Calculated properties

Task: estimate the r2SCAN meta-GGA result for intermetallic W8Mn [I4/mmm].
Answer: plasma frequency 5.21 eV, rms Fermi velocity 5.77 ×10⁵ m/s, resistivity times mean free path 11.8 ×10⁻¹⁶ Ω m², lowest plasma frequency 5.15 eV, highest plasma frequency 5.34 eV and resistivity times mean free path along best axis 11.3 ×10⁻¹⁶ Ω m²

Q: What does r2SCAN meta-GGA give for Ba3CuAu2 [Pnma]?
A: The plasma frequency is 1.93 eV, the rms Fermi velocity is 2.52 ×10⁵ m/s, the resistivity times mean free path is 36.0 ×10⁻¹⁶ Ω m², the lowest plasma frequency is 1.51 eV, the highest plasma frequency is 2.40 eV and the resistivity times mean free path along best axis is 26.3 ×10⁻¹⁶ Ω m².

Task: estimate the r2SCAN meta-GGA result for intermetallic CrFeRh2 [Pmmm].
Answer: plasma frequency 3.88 eV, rms Fermi velocity 3.68 ×10⁵ m/s, resistivity times mean free path 12.8 ×10⁻¹⁶ Ω m², lowest plasma frequency 3.80 eV, highest plasma frequency 3.96 eV and resistivity times mean free path along best axis 11.0 ×10⁻¹⁶ Ω m²

Q: What does r2SCAN meta-GGA give for intermetallic ScRhIrAl [F-43m]?
A: The plasma frequency is 2.53 eV, the rms Fermi velocity is 6.54 ×10⁵ m/s and the resistivity times mean free path is 52.1 ×10⁻¹⁶ Ω m².

Q: What does r2SCAN+rVV10 give for Tl3BiPo [P21/m]?
A: The plasma frequency is 0.93 eV, the rms Fermi velocity is 3.73 ×10⁵ m/s, the resistivity times mean free path is 227 ×10⁻¹⁶ Ω m², the lowest plasma frequency is 0.81 eV, the highest plasma frequency is 1.03 eV and the resistivity times mean free path along best axis is 184 ×10⁻¹⁶ Ω m².

Task: estimate the r2SCAN meta-GGA result for La2B3C2 [P2/m].
Answer: plasma frequency 3.64 eV, rms Fermi velocity 4.59 ×10⁵ m/s, resistivity times mean free path 18.9 ×10⁻¹⁶ Ω m², lowest plasma frequency 2.67 eV, highest plasma frequency 5.02 eV and resistivity times mean free path along best axis 10.7 ×10⁻¹⁶ Ω m²

Task: estimate the r2SCAN meta-GGA result for tetragonal perovskite SrNbO3 [I4/mcm].
Answer: plasma frequency 4.76 eV, rms Fermi velocity 6.80 ×10⁵ m/s, resistivity times mean free path 14.8 ×10⁻¹⁶ Ω m², lowest plasma frequency 4.71 eV, highest plasma frequency 4.84 eV and resistivity times mean free path along best axis 14.5 ×10⁻¹⁶ Ω m²

Task: estimate the r2SCAN+U result for the nickel gallium oxide Ni2GaO4 [Fd-3m].
Answer: plasma frequency 1.89 eV, rms Fermi velocity 1.88 ×10⁵ m/s, resistivity times mean free path 27.8 ×10⁻¹⁶ Ω m² and spin polarisation of current 100 %

Task: estimate the r2SCAN meta-GGA result for intermetallic NbRuRhZn [F-43m].
Answer: plasma frequency 1.80 eV, rms Fermi velocity 4.20 ×10⁵ m/s and resistivity times mean free path 69.1 ×10⁻¹⁶ Ω m²

Q: What does r2SCAN+rVV10 give for the barium gold tin arsenide BaAuSn2As [Cmcm]?
A: The plasma frequency is 3.04 eV, the rms Fermi velocity is 5.85 ×10⁵ m/s, the resistivity times mean free path is 34.6 ×10⁻¹⁶ Ω m², the lowest plasma frequency is 2.98 eV, the highest plasma frequency is 3.14 eV and the resistivity times mean free path along best axis is 31.6 ×10⁻¹⁶ Ω m².

Q: What does r2SCAN meta-GGA give for Y6CSe2S3 [C2/m]?
A: The plasma frequency is 2.86 eV, the rms Fermi velocity is 5.41 ×10⁵ m/s, the resistivity times mean free path is 34.8 ×10⁻¹⁶ Ω m², the lowest plasma frequency is 1.85 eV, the highest plasma frequency is 3.51 eV and the resistivity times mean free path along best axis is 24.1 ×10⁻¹⁶ Ω m².

Task: estimate the r2SCAN+rVV10 result for yttrium monotelluride [P63/mmc].
Answer: plasma frequency 2.39 eV, rms Fermi velocity 4.01 ×10⁵ m/s, resistivity times mean free path 39.8 ×10⁻¹⁶ Ω m², lowest plasma frequency 2.06 eV, highest plasma frequency 2.54 eV and resistivity times mean free path along best axis 38.0 ×10⁻¹⁶ Ω m²